Computed values

[ωB97M-V//ωB97X-D3(BJ)] gaseous Ru(CH3N(CH3)NH)Cl3 (remark: a ground state's spin is unsure): singlet–triplet energy difference (triplet minus singlet) = 8.8 kJ mol⁻¹